| formula | symmetry | system | functional | remark | result | experiment |
|---|---|---|---|---|---|---|
| TiZn | P4/mmm | (101) surface, 18.0 Å film | DFT (PBEsol) | - | E_vac − E_F 4.41 eV | - |
| Nb3Te4 | P63/m | point defect I_Te (6-fold site), 1 in 16 | BEEF-vdW | doubtful: it includes the strain energy of another functional's geometry | ΔE_sub 0.58 eV | - |
| Sr8Bi4OF2 | I4/mmm | point defect Sn_Bi (14-fold site), 1 in 8 | BEEF-vdW | doubtful: it includes the strain energy of another functional's geometry | ΔE_sub 1.26 eV | - |
| Zr3RuFe2 | P4/mmm | neutral point defect V_Zr (8-fold site), 24-atom cell | HISS | - | mean density of states in a window of roughly ±0.4 eV centred on E_F 0.343 states/eV per atom; spin polarisation near the Fermi level 18.40 %; total magnetization of the cell 13 Bohr magnetons; max. atomic spin moment m_s 2.558 Bohr magnetons | - |
| Sc2HfNiCu2Al3 | Cm | - | HSE06 hybrid DFT | - | mean density of states in a window of roughly ±0.4 eV centred on E_F 0.385 states/eV per atom | - |
| Sc2Pd2Ge3 | Cmcm | (110) surface, 7.8 Å film | DFT (PBEsol) | - | mean density of states in a window of roughly ±0.2 eV centred on E_F 0.600 states/eV per atom | - |
| KNaPtTe2 | Cmc21 | point defect Br_Te (7-fold site), 1 in 12 | r2SCAN meta-GGA | - | total magnetization of the cell 1 Bohr magnetons; max. atomic spin moment m_s 0.215 Bohr magnetons | - |
| Sr4BiP2 | I-42d | - | DFT (PBEsol) | - | formation energy per atom -0.97 eV/atom | - |
| MnSn4Te5 | I4 | (110) surface plane, 20.7 Å film | PBEsol+DMFT | not the ground state | largest persistent d-electron local moment in the paramagnet 4.818 Bohr magnetons; largest instantaneous d-electron local moment 4.838 Bohr magnetons | - |
| MgLu2TiO6 | P21/c | - | r²SCAN50 | - | computed max. energy gap near E_F 8.531 eV; computed E_gap (HOMO-LUMO) 8.531 eV | - |
| ordered InTe0.5S0.5 | R3m | two-dimensional crystal, 3 layers | r²SCAN+D3(BJ) | - | cleavage energy 0.28 J/m^2 | - |
| NiAs-type TiSe | P63/mmc | - | N12-SX | - | mean density of states in a window of roughly ±0.4 eV centred on E_F 0.416 states/eV per atom | - |
| Sc4SbS4 | C2/m | - | r2SCAN meta-GGA | - | mean density of states in a window of roughly ±0.4 eV centred on E_F 0.329 states/eV per atom | - |
| La2ZnSi | P21/m | - | r2SCAN meta-GGA | - | lattice parameter a 6.130 angstrom; b-axis length 4.173 angstrom; length of lattice vector c 8.855 angstrom | - |
| Gd2Ti2O7 | Fd-3m | V substituting for Ti, 1 in 8 | DFT (PBEsol) | - | computed max. energy gap near E_F 1.895 eV; computed E_gap (HOMO-LUMO) 0.018 eV | undoped Gd2Ti2O7 (cubic pyrochlore, Fd-3m): band gap = 3.5 eV |
| Ga2AlPSb2 | P1 | neutral point defect Al_Ga (site 3 of 4), 36-atom cell, from the pure elements | vdW-DF-cx | doubtful: it includes the strain energy of another functional's geometry | formation enthalpy -0.26 eV | - |
| GeP | R3m | two-dimensional crystal, 3 layers | rVV10 | - | cleavage energy 0.41 J/m^2 | - |
| ordered MnP0.5As0.5 | Pmn21 | neutral point defect V_As, 32-atom cell, from the pure elements | DFT (PBEsol) | - | formation enthalpy 3.01 eV | - |
| Nb3WV2C6 | Pm | - | rVV10 | - | mean density of states in a window of roughly ±0.4 eV centred on E_F 0.461 states/eV per atom | - |
| Ag4CdGe2S7 | Cc | - | SCAN0 | - | computed max. energy gap near E_F 2.703 eV; computed E_gap (HOMO-LUMO) 2.703 eV | - |
| OsBiSe | P21/c | (010) surface plane, 9.6 Å film | rev-vdW-DF2 | doubtful: it includes the strain energy of another functional's geometry | surface energy per unit area 1.09 J/m^2 | - |
| TiCoNiZn | I-4m2 | (100) surface plane, 3.8 Å film | r2SCAN meta-GGA | - | average nearest-neighbor distance 2.350 angstrom; slab thickness between the outermost nuclei 2.299 angstrom; minimum interatomic distance 2.309 angstrom | - |
| YFeGe | I4/mmm | - | PBEsol+DMFT | - | largest persistent d-electron local moment in the paramagnet 0.443 Bohr magnetons; largest instantaneous d-electron local moment 1.793 Bohr magnetons; mass enhancement m*/m 1.566 | - |
| rutile-type RuO2 | - | - | DFT-LDA | - | mean density of states in a window of roughly ±0.4 eV centred on E_F 0.665 states/eV per atom | - |